According to r²SCAN+rVV10, a short-circuited TiN(111)/Al0.67Sc0.33N(0001)/TiN(111) capacitor with a wurtzite film and Ti-terminated electrodes (8 cation planes thick, ordered alloy with zigzag chains of the rarer cation, rock-salt TiN strained to fit the film, abrupt single-domain model, with Ta in place of the metal of the electrode's first plane at its top interface, polarized toward the top interface, at the interface that the polarization points toward) (remark: not checked against measurements; the electrode is strained by up to 5.6%) has an interfacial Sc–Ta contact density (Sc in the film, Ta in the electrode) of 25.3 per nm², a minimum distance between Sc in the film and Ta in the electrode of 2.85 Å, an average Sc–Ta contact length (Sc in the film, Ta in the electrode) of 3.72 Å, an interfacial Al–Ta contact density (Al in the film, Ta in the electrode) of 21.7 per nm², a minimum distance between Al in the film and Ta in the electrode of 3.06 Å and an average Al–Ta contact length (Al in the film, Ta in the electrode) of 3.09 Å.